{"compound": "CGe8Pb", "space_group": "R3m", "method": "SCAN+rVV10", "volume per atom [Å3/atom]": 22}